Calculated properties

At the PBEsol level, Rb2GeClI2Br [Immm] shows a transverse speed of sound in a polycrystal of 1.349 km/s and an elastic Debye temperature of 135.5 K. At the PBEsol level, the (10-10) surface of MgSrSe2 [R-3m, rhombohedral] (9.5 Å film) (remark: doubtful: the cells may differ in a second way, such as a distortion that only some of them made, so their differences needn't come from the stated change) shows a calculated smallest direct gap of 0.887 eV. At the PBEsol+DMFT level, the point defect Ti(Co) in Co2B (dicobalt boride) [I4/mcm, tetragonal] (1 in 16) shows a largest lasting moment of a d shell in the paramagnet of 0.557 μB and a largest instantaneous moment of a d shell of 1.578 μB. At the TM level, the neutral point defect I(i) in PbCa2I6 [P-31m, trigonal] (27-atom cell, from the pure elements) (remark: doubtful: it includes the strain energy of another functional's geometry) shows a formation energy of 1.37 eV. At the PBEsol level, the point defect Ge(Si) (6-fold site) in BaSi4O9 [P-6c2, hexagonal] (1 in 8) shows a calculated widest gap near the Fermi level of 4.283 eV and a calculated gap between filled and empty levels of 4.283 eV. According to HISS, a neutral Au vacancy (site 1 of 2) in Au2Cu4Sn5Bi [P3m1] (36-atom cell) has a density of states within about 0.4 eV of the Fermi level of 0.291 states/eV per atom. At the r²SCAN level, the neutral point defect Ga(As) (site 4 of 4) in Al6GaP3As4 [Imm2, orthorhombic] (28-atom cell) (remark: doubtful: the moment doesn't fit the electron count, so bands are partly filled on this k-mesh) shows a net spin moment of the cell of 1 μB and a largest spin moment on one atom of 0.190 μB. According to HISS, the (110) surface of Ga2GeBi [I-42d, tetragonal] (4.2 Å film) (remark: doubtful: it includes the strain energy of another functional's geometry) has a surface energy of 0.49 J/m². At the HSE06 level, the neutral point defect Va(V) (next to 4 Ru and 4 V) in RuV2Ta [F-43m, cubic] (32-atom cell, from the pure elements) (remark: doubtful: it includes the strain energy of another functional's geometry) shows a formation energy of 4.24 eV. According to r2SCAN+D3(BJ), a neutral Zr-on-At antisite in ZrVAt6 [P-31m] (24-atom cell, from the pure elements) has a formation energy of 4.01 eV. According to TASK, a (001)-oriented film of GaBr2 (gallium dibromide) (about 10 Å thick, with I for the outermost Br) has an ionization potential of 6.67 eV. At the HSE06 level, the (110) surface of Cr5V3 [P4/mmm, tetragonal] (6.1 Å film) shows a work function of 4.87 eV. At the HSE06 level, the point defect Cd(Ir) (site 2 of 2) in IrTa [Pmma, orthorhombic] (1 in 12) shows a substitution energy of 2.66 eV. At the HSEsol level, the (001) surface of CoZr3Si2 [Pnma, orthorhombic] (10.3 Å film) shows a calculated band gap of 0.00 eV. According to PBEsol, the (001) surface of Nb2VAu2 [I4/mmm] (7.6 Å film) has a work function of 4.89 eV. At the vdW-DF2 level, the (110) surface of ZnAgTe2 [I-42d, tetragonal] (4.4 Å film) shows a work function of 5.78 eV. At the r²SCAN level, Bi3Zn2Mg2K [R-3m, rhombohedral] shows a volume of 30.2 Å³ per atom. At the PET-MAD-S 1.6 (machine-learned potential) level, the neutral point defect Va(Nb) (site 2 of 2) in ZnAuNb4C2 [P-6m2, hexagonal] (32-atom cell, from the pure elements) shows a formation energy of 3.29 eV. According to HSE06, the (100) surface of MnNiCu2 [I-4m2] (7.2 Å film) has a net magnetic moment of 1.25 μB per atom. At the r²SCAN level, the neutral point defect Va(C) in AlInV4C2 [P-6m2, hexagonal] (32-atom cell) shows a density of states within about 0.4 eV of the Fermi level of 0.651 states/eV per atom. At the r²SCAN level, the (110) surface of ZnAu2Y3 [P4/mmm, tetragonal] (7.5 Å film) (remark: doubtful) shows a density of states within about 0.2 eV of the Fermi level of 0.941 states/eV per atom. According to SG4, the (100) surface of PdTl2Br2Cl4 [I4/mmm] (10.4 Å film) has an ionization potential of 6.74 eV. At the HSE12s level, a (100)-oriented film of ZnAuNi2 (about 8 Å thick (on the ordered crystal's own axes), with Pt for the outermost Au) shows a calculated band gap of 0.00 eV. At the HSE06 level, a (100)-oriented film of Al4Cu2Co (about 12 Å thick (on the ordered crystal's own axes), with Sn for the outermost Al) shows a work function of 4.17 eV.